{"formula": "Si(110), with one H on each top Si atom", "case": "etch step (*Si)(*SiH)2SiH + HF(g) → (*Si)(*SiH)2SiF + H2(g) (HF replacing H), 1.25 nm² cell", "xc": "r2SCAN+rVV10", "length of the newly formed Si–F bond in the product [Å]": 1.62}
{"formula": "amorphous SiO2 slab terminated with OH at an areal density of 4.1 nm⁻²", "case": "etch step (*O)3SiCl + HF(g) → (*O)2SiClF + *OH (HF breaking the Si-O back bond), at the Si that starts bonded to O at 1.61, O at 1.63, O at 1.64 and Cl at 2.01 Å, whose 1.64 Å bond breaks, 1.45 nm² cell", "xc": "r2SCAN+rVV10", "remark": "one patch of a glass that a learned potential made; one site of one small amorphous model; the surface is metastable, as it has a lower form", "length of the newly formed Si–F bond in the product [Å]": 1.59, "length of the newly formed O–H bond in the product [Å]": 0.96}